First-principles data

PBE predicts that TiHf2SiO8 in I-4m2, tetragonal (+3.6% shear strain between [110] and [001]) has a hole effective mass (harmonic mean over directions) of 4.146 m0.

SevenNet-l3i5 (machine-learned potential) predicts that Sn2Bi2Au3Pt in P3m1, trigonal (at 2 GPa) has a cell volume per atom of 23.9 Å³ per atom.